Simulation summary

Calculations on a free-standing 2D crystal of CaTlSCl (2L, θ = 180°, Tl atop S) with LAK (remark: doubtful) yield an ionization potential (IP) of 7.3 eV.